DFT results

According to HSE06, Ti$_{2}$ZrPb$_{3}$O$_{9}$ (#25) (biaxially strained by +3% in the (010) plane) has a theoretical smallest direct gap of 3.696 eV.